Tl₄Pb₂Bi (Immm, #71) by r²SCAN => atomic volume 31 A^3/atom
CaBiTiNbO₆ (R3, #146) by r²SCAN => atomic volume 12 A^3/atom
LaSmTa₂O₈ (P2, #3) by r²SCAN => atomic volume 13 A^3/atom
Ti10O13N3 (Cm) by r²SCAN => atomic volume 11 A^3/atom
Cu₂VTe₂ (R-3m, #166) by r2SCAN+rVV10 => atomic volume 20 A^3/atom
Al₄Si₃O₁₂ (I4₁22, #98) by r²SCAN => atomic volume 9 A^3/atom
Mn₃Fe₄Co₈Ga (P4/mmm, #123) by r²SCAN => atomic volume 12 A^3/atom
Al₆Sb₄Te₃ (Imm2, #44) by r2SCAN+rVV10 => atomic volume 32 A^3/atom
ScNbC2 (R-3m) by GGA-PBEsol => atomic volume 11 A^3/atom
Cu₄B₄TeSe₇ (P1, #1) by HSE => atomic volume 18 A^3/atom
Na3Pd (Pnma) by r²SCAN => atomic volume 26 A^3/atom
Pd₆O₃BrCl₅ (I-4m2, #119) by r²SCAN => atomic volume 20 A^3/atom